Calculated properties

formula	space group	case	functional	remark	result
amorphous In-Zn oxide (In:Zn = 1:5)	-	O atom (bonded to 1 In and 4 Zn; 3.61 Å from the defect) at an O vacancy (charge 0; the missing O was bonded to 2 In and 2 Zn; nearest metals In at 1.2 Å, Zn at 2.0 Å, In at 2.5 Å, Zn at 2.7 Å and Zn at 3.6 Å)	HSE06 on r²SCAN geometries	such values missed their lab check; a learned potential made the glass	quadrupole coupling C_Q of ¹⁷O 2.77 MHz
HF-mediated Si–N bond cleavage in the Si(NHSiH3)2(NH2)-NHSiH3 cluster model of SiN_x in water	-	3 extra explicit H2O, [etchant] = 1 M, associative pathway	ωB97M-V/SMD//B3LYP-D4	this method missed its lab check; probably overstates the barrier, as another protonated group would leave first; ωB97M-V's Si-N barriers are far below those from measured etch rates	gas-phase electronic part of the Gibbs energy barrier at 25 °C 75.2 kJ/mol; continuum solvation part of the Gibbs energy barrier at 25 °C 5.2 kJ/mol; zero-point part of the Gibbs energy barrier at 25 °C -8.9 kJ/mol; thermal enthalpy part of the Gibbs energy barrier at 25 °C -4.6 kJ/mol; entropic (-TΔS) part of the Gibbs energy barrier at 25 °C 9.2 kJ/mol
cubic GaAs (gallium(III) arsenide)	F-43m, #216	Ti substituting for Ga at the As core of a 30° Shockley partial, Burgers vector 1/6⟨112⟩, line along ⟨110⟩, glide plane (111), core structure: glide set, with its core atoms paired along the line, one defect per 16.0 Å of line	DFT (r2SCAN)	not checked against measurements	transition level above the bulk valence band (+1/0, in the bulk) 0.37 eV
cubic Y2O3	Ia-3	Si on Y's site next to Si on Y's site, charge +2, C1 symmetry, local vibrational mode: the 4th highest of 8	DFT (r2SCAN)	its lab check passed, but had no case like this	harmonic wavenumber 776 cm-1; harmonic wavenumber (³⁰Si in place of ²⁸Si at both of the defect's Si) 765 cm-1
alpha-aluminium oxide	R-3c, #167	Al-site Re (Re(Al)), charge +2, spin 1, about C1 symmetry, nucleus: Al with 6 O at 1.84 to 1.96 Å, 3.33 Å from the atom with the most spin, the higher in axial coupling's size of 2 such	hybrid DFT (HSE06)	-	quadrupole coupling eQVzz/h of ²⁷Al -1.93 MHz; field-gradient asymmetry η 0.31; net spin on the atom (in its Voronoi cell) 0.006 electrons; net s spin on the atom (in its PAW sphere) 0.002 electrons; net p spin on the atom (in its PAW sphere) 0.003 electrons; net d spin on the atom (in its PAW sphere) 0.002 electrons
HfO2/Si(001)	-	added P atom (bonded to 1 O at 1.66 Å and 2 Si at 2.32 to 2.33 Å; 0.4 Å into the Si from the interface) at a Si dangling bond (backed by two Si and one O) with P in place of the Si (charge 0; 0.4 Å into the Si from the interface) in a stack	HSE06 ΔSCF	atoms' shifts narrowly missed their lab check; one small model of the interface	core-level P 2p3/2 binding energy (from the valence band maximum of Si, calibrated to one measured line) 129.76 eV
amorphous InGaZnO4	-	In atom (with a share of the trapped electrons; neighbours O at 2.08, 2.17 and 2.26 Å; nearest metal Ga at 2.64 Å; 1.57 Å from the defect) at an O vacancy with one H 2.2 Å away (charge -1; as H on metal; the missing O was bonded to 1 In, 1 Ga and 1 Zn; the metals nearest to the vacant site are In at 1.6 Å, Ga at 1.7 Å, Zn at 2.5 Å, Zn at 2.7 Å and Ga at 3.7 Å)	DFT (r2SCAN)	not checked against measurements; a learned potential made the glass; metals trap two of the electrons, and in HSE06 such forms are almost never as stable as charge +1; without the cell's charged background, about 0.2 eV higher per unit of positive charge; with the core hole its sign may differ	initial-state In 1s binding-energy shift (relative to its element's mean in the defect-free film) 0.43 eV; initial-state In 1s binding-energy shift (relative to the same atom without the defect) 0.04 eV
intermediate of the gas-phase ligand exchange Ir(acac)(CO)2 + GeH4 → IrH(CO)2 + GeH3OC(CH3)(CHC(CH3)(O))	-	singlet, whose only reacting bonds are the old Ir-O and the new Ir-H, off the path; acac: acetylacetonate	ωB97X-D3(BJ)	-	Ge-O distance (bond that the reaction forms) 3.09 Å; Ge-O Mayer bond order (bond that the reaction forms) 0.00